First-principles data

rev-vdW-DF2 predicts that O$_{2}$ on Ir(111) in the presence of preadsorbed EtCp (1.9 ligands/nm²) (1.61 nm² cell) has a minimum bond length from adsorbed-species oxygen to surface iridium of 1.99 Å and an O-O bond length of the adsorbed species of 1.44 Å.